rhombohedral ScSbSTe₂ in R3m, same cell size and shape as InSbSTe₂ by PBE+D3(BJ) → elastic stiffness constant C13 20.07 GPa, elastic stiffness constant C33 47.30 GPa, elastic stiffness constant C44 22.62 GPa, VRH Poisson's ratio 0.260
BaZrSi3O9 in P-6c2, -4.5% biaxial strain in the (0001) plane by DFT-PBE → unit cell dimension a 6.539 Å, cell length c 10.54 Å, ρ_calc 3.886 g/cm^3, mean NN distance 1.736 Å, distance from oxygen to the closest atom in its first coordination shell 1.623 Å, distance from oxygen to the furthest atom in its first coordination sphere 1.643 Å; vs experiment: unstrained BaZrSi3O9 (bazirite, P-6c2): a = 6.755, c = 9.98 Å (synthetic), density = 3.82 g/cm³